At the r2SCAN+rVV10 level, Cl6Ge2Pb (#12) (-2% strain applied along the [100] axis) shows a me* of 0.53 mₑ.

According to HSE06+D3, C4H16B5NO11 (#1) (ε_biax = -1.5% in the (001) plane) has a me* of 0.72 mₑ.

At the rev-vdW-DF2 level, In2La2S5Se (#8) shows a me* of 0.40 mₑ.

At the PBEsol+D3(BJ) level, In2Al2STe3 (P3m1) (+2% biaxial strain in the (0001) plane, other dimensions held) shows a me* of 0.17 mₑ.

At the r2SCAN level, C16H16N2Te4 (#2) shows a me* of 1.09 mₑ.

According to PBEsol, MgPb2ZnS4 (I-4) (at 2 GPa) has a me* of 0.43 mₑ.

According to PBEsol, HPC-bismuth trioxide has a me* of 0.41 mₑ.

According to r2SCAN, the potassium vanadium chloride KVCl6 (#216) (+2% strain applied along the [111] axis) (remark: doubtful) has a me* of 1.95 mₑ.

According to r2SCAN, BeS4Te2Zn5 (#156) has a me* of 0.19 mₑ.

At the PBEsol level, Li2TlAsI6 (R-3) shows a me* of 0.47 mₑ.

According to vdW-DF-cx, BrF3PdTl2 (#38) (strained +2.25% in shear between [001] and [100]) has a me* of 0.92 mₑ.

At the HSE06 level, the sodium lanthanum indium iodide NaLaIn2I6 (#146) (uniaxially strained by -4.5% along [0001], zero transverse strain) (remark: doubtful: two programs disagree under PBEsol) shows a me* of 1.49 mₑ.